{"compound": "a-InGaZnO₄ (cooling rate 270 K/ps)", "system": "Zn atom (bonded to 4 O; 3.54 Å from the defect) at interstitial H (charge -1; as H on metal; nearest metals Zn at 1.6 Å, In at 1.8 Å, Ga at 2.5 Å, Zn at 3.0 Å and In at 3.2 Å)", "method": "LAK on r²SCAN geometries", "remark": "such values missed their lab check; a learned potential made the glass; usually not the lowest form at this charge", "zinc-67 quadrupolar coupling C_Q [MHz]": 20.4}